DFT results

Formula & Symmetry & Case & Method & Remark & Result \\
\hline
Zn3Al & R-3m & (11-20) surface, 8.4 Å film & DFT-PBEsol & - & near-Fermi-level density of states (DOS, window half-width ≈ 0.2 eV) 0.297 states/eV per atom \\
Br$_{4}$Cl$_{2}$TeTl$_{2}$ & C2/m, #12 & - & WC & doubtful: it includes the strain energy of another functional's geometry & ΔE$_{f}$ -0.73 eV atom⁻¹ \\
Mg$_{2}$In$_{7}$ intermetallic & P$\bar{3}$1m, #162 & (0001) facet, 14.6 Å slab & r2SCAN+SOC & doubtful: the k-mesh, or the interpolation on it, may be too coarse & near-Fermi-level density of states (DOS, window half-width ≈ 0.2 eV) 0.396 states/eV per atom \\
AuAg$_{2}$In intermetallic & I4/mmm, #139 & (100) facet, 4.1 Å slab & DFT (r2SCAN) & - & mean nearest-neighbour distance 2.828 Å; film thickness t from the outermost nuclear positions 2.734 Å; min. internuclear distance 2.825 Å \\
AgZn$_{4}$ intermetallic & I4/m, #87 & (110) facet, 8.7 Å slab & DFT (r2SCAN) & - & work function φ 4.23 eV \\
Zr$_{3}$IrRh$_{2}$Zn$_{3}$ intermetallic & P$\bar{6}$2m, #189 & - & DFT-PBEsol & without LO-TO splitting & highest phonon wavenumber at q = 0 (without LO–TO splitting) 230 cm⁻¹ \\
manganese cadmium aluminum oxide (MnCdAl$_{4}$O$_{8}$) & F$\bar{4}$3m, #216 & - & SCAN & - & mean atomic volume 10.1 Å^3/atom \\
Sc$_{3}$Mn$_{2}$CuPb$_{3}$ intermetallic & Amm2, #38 & - & PET-OMat-S (machine-learned potential) & - & ΔE$_{f}$ -0.11 eV atom⁻¹ \\
vanadium oxide (V$_{2}$O$_{3}$) & C2/m, #12 & (100) facet, 9.9 Å slab & DFT (r2SCAN) & - & near-Fermi-level density of states (DOS, window half-width ≈ 0.2 eV) 0.487 states/eV per atom \\
CoC$_{6}$N$_{6}$H$_{3}$ & P$\bar{3}$1m, #162 & neutral Li at an interstitial site ($\mathrm{Li_{i}}$), simulation box of 32 atoms & r2SCAN+rVV10 & - & total magnetization of the cell 1 μB; maximum local spin moment 0.824 μB \\
tantalum niobium molybdenum sulfide (TaNb$_{2}$MoS$_{8}$) & Cm, #8 & neutral Ta-on-Nb antisite (TaNb) (site 2 of 2), simulation box of 24 atoms & r2SCAN+rVV10+SOC & - & near-Fermi-level density of states (DOS, window half-width ≈ 0.4 eV) 0.518 states/eV per atom \\
cobalt bismuth oxide (Co$_{2}$BiO$_{6}$) & P$\bar{3}$1m, #162 & - & PET-OMat-S (machine-learned potential) & without LO-TO splitting & highest phonon wavenumber at q = 0 (without LO–TO splitting) 596 cm⁻¹ \\